DFT results

GaSnB2 (R-3m), at 7.5 GPa by DFT (PBE) => V/N 12.9 Å³ per atom